According to r2SCAN-L, a neutral C interstitial in Y5CS5 in P-1 (33-atom cell) has a density of states within about 0.4 eV of the Fermi level of 0.150 states/eV per atom.
According to LDA, tantalum selenide (TaSe4) in C2/c has a density of states within about 0.4 eV of the Fermi level of 0.269 states/eV per atom.
At the PBEsol+SOC level, iron at the cobalt position in cobalt platinum palladium silicide (Co2PtPdSi2) in P4mm (25% Fe) shows a density of states within about 0.4 eV of the Fermi level of 0.667 states/eV per atom, a net spin moment of the cell of 3.535 μB, a largest spin moment on one atom of 2.211 μB and a largest orbital moment on one atom, in size of 0.056 μB.
At the MS0 level, neutral phosphorus on the platinum site in strontium lanthanum platinum phosphide (SrLaPt2P2) in P63/mmc (36-atom cell) shows a density of states within about 0.4 eV of the Fermi level of 0.319 states/eV per atom.
At the PBEsol level, HfVGa in I4/mmm shows a density of states within about 0.4 eV of the Fermi level of 0.885 states/eV per atom.
At the HSEsol level, Ba4CaSn3O12 in Im-3m shows a density of states within about 0.4 eV of the Fermi level of 0.613 states/eV per atom.
According to HSE06, neutral gallium on the calcium site in Ca-Zn-Ga compound Ca2ZnGa7 in P-4m2 (30-atom cell) has a density of states within about 0.4 eV of the Fermi level of 0.215 states/eV per atom.
At the mTASK level, the Ba-Mg-Ga compound BaMg5Ga2 in Immm shows a density of states within about 0.4 eV of the Fermi level of 0.332 states/eV per atom.
According to r2SCAN+SOC, the Mg-In-Al compound Mg9In2Al in P4/mmm has a density of states within about 0.4 eV of the Fermi level of 0.382 states/eV per atom.
At the HSE06 level, a neutral Au-on-Cu antisite in LaAuCu4 in F-43m (24-atom cell) shows a density of states within about 0.4 eV of the Fermi level of 0.357 states/eV per atom.
At the HSE06 level, lanthanum at the tungsten position in hexagonal tungsten mononitride in P-6m2 (5.56% La) shows a density of states within about 0.4 eV of the Fermi level of 0.160 states/eV per atom.
According to rev-vdW-DF2, strontium copper oxide (SrCuO2) in Cmmm has a density of states within about 0.4 eV of the Fermi level of 0.213 states/eV per atom.
At the HSE06 level, Ni2Zn3Ge in Fd-3m shows a density of states within about 0.4 eV of the Fermi level of 0.256 states/eV per atom.
At the SCAN+rVV10 level, a neutral nitrogen interstitial defect in Rh-Cu-Al compound RhCu2Al3 in P-3m1 (36-atom cell) shows a density of states within about 0.4 eV of the Fermi level of 0.259 states/eV per atom.
At the r²SCAN level, Ag substituting for Ti in TiAl2 in Cmmm (12.5% Ag) shows a density of states within about 0.4 eV of the Fermi level of 0.432 states/eV per atom.
According to r2SCAN+rVV10, NiAs-type nickel polonide has a density of states within about 0.4 eV of the Fermi level of 0.599 states/eV per atom.